First-principles data

GeSi3O8 (space group Pmmm), +1.6% biaxial strain in the (001) plane | vdW-DF-cx | calculated energy gap 3.00 eV
ZnSn3O4 (space group P4mm) | DFT (LDA) | electron band mass 0.55 m_0
HfZrO4 (space group P-4m2), biaxially strained by -1.5% in the (001) plane | GW (G0W0@LDA) | calculated direct band gap 6.280 eV
BAl3Sb2As2 (space group Amm2) | DFT-PBEsol (remark: without LO-TO splitting) | highest optical phonon frequency at Γ 501 cm^-1
Ga5InN6 (space group R3) | DFT-PBEsol | electron band mass 0.14 m_0
Ga7P4As3 (space group R3), biaxially strained by +1% in the (0001) plane | DFT-PBEsol (remark: without LO-TO splitting) | highest optical phonon frequency at Γ 363 cm^-1
PtSTe, free-standing 2D crystal | DFT (r2SCAN) (remark: doubtful) | electron affinity χ 3.16 eV
MgCdZn2O4 (space group Amm2), +1.5% uniaxial strain along [010], other dimensions held | DFT-PBE (remark: doubtful) | static k value 9.9